DFT results

crystal; space group; system; theory; remark; result
Al2Ti; Cmmm; Al monovacancy neighboring interstitial N (V(Al)–N(i)), vacancy on the 2b Al site, with the a axis shorter than b; RPBE + defect scattering theory; not checked against measurements; residual resistivity in the dilute limit (averaged over directions) 23.3 μΩ cm per at.%
Nb3Al; Pm-3n; rearranged defect that began as N on Al's site; LAK + defect scattering theory; "not checked against measurements; the lattice has imaginary phonons in one or more functionals; may not be converged with the cell's size; a host atom left its site as it relaxed; probably only metastable against splitting into two defects"; residual resistivity in the dilute limit 54.6 μΩ cm per at.%
Al3Ti; I4/mmm; Al monovacancy neighboring interstitial O (V(Al)–O(i)), vacancy on the 2b Al site, in a hole beside the vacant site, D022 structure; LAK + defect scattering theory; not checked against measurements; residual resistivity in the dilute limit (averaged over directions) 20.3 μΩ cm per at.%
NiSi; Pnma; off-center O on the Si site; r²SCAN + defect scattering theory; not checked against measurements; "residual resistivity in the dilute limit (averaged over directions) 27.5 μΩ cm per at.%; residual resistivity in the dilute limit (along a) 18.7 μΩ cm per at.%; residual resistivity in the dilute limit (along c) 31.9 μΩ cm per at.%"
Al2La; Fd-3m; La monovacancy neighboring interstitial N (V(La)–N(i)); r²SCAN + defect scattering theory; not checked against measurements; residual resistivity in the dilute limit 54.8 μΩ cm per at.%
TiSi2; Fddd; Ti monovacancy neighboring interstitial C (V(Ti)–C(i)), in a hole beside the vacant site, with a the shortest axis and c the longest; LAK + defect scattering theory; not checked against measurements; residual resistivity in the dilute limit (averaged over directions) 43.4 μΩ cm per at.%
RuAl; Pm-3m; single additional Al atom, having taken the site of one Ru, which it pushed off; RPBE + defect scattering theory; "not checked against measurements; may not be converged with the cell's size; less reliable, as a host atom has left its site; may depend on the cell's size"; residual resistivity in the dilute limit 21.7 μΩ cm per at.%
ScSi; Cmcm; Sc monovacancy neighboring interstitial C (V(Sc)–C(i)), in a hole beside the vacant site; LAK + defect scattering theory; "not checked against measurements; probably only metastable against splitting into two defects"; residual resistivity in the dilute limit (averaged over directions) 67.2 μΩ cm per at.%